First-principles data

With r2SCAN meta-GGA, we obtain for the Co-Mn complex formed by replacing two Cu atoms with one Co and one Mn in copper (Cu) (Fm3̄m, #225) (108-site cell, d = 4.38 Å (sites 4.37 Å apart), 2 host neighbours in common, FM-aligned moments) a closest Mn-Cu contact of 2.56 Å and a Mn off-site displacement of 0.00 Å.